Calculated properties

compound & case & method & remark & BE(C 1s) relative to E_vac of the surface prior to adsorption (single-line experimental calibration) [eV] \\
\hline
am-SiO₂ with a surface OH concentration of 4.1 per nm² & C atom (in C2H4O; bonded to 3 H and C) of reacted MeCHO (inserted into a surface Si-O bond), surface coverage 0.69 nm⁻² & PBEsol ΔSCF on r2SCAN+rVV10 geometries & its lab check passed, but had no case like this; one small patch, and a learned potential made the glass; the surface is metastable, as it has a lower form; other products may be lower & 290.43 \\